η-carbide Mo4Ni2C; r2SCAN; rms displacement along one axis at 0 K (Mo) 0.033 Å; rms displacement along one axis at 0 K (Ni) 0.039 Å; rms displacement along one axis at 0 K (C) 0.052 Å
Mg2ZnN2 [C2/m], absolute temperature 600 K; r2SCAN; median free path (heat carriers) 31 nm; median speed (heat carriers) 3.8 km/s; median lifetime (heat carriers) 7.4 ps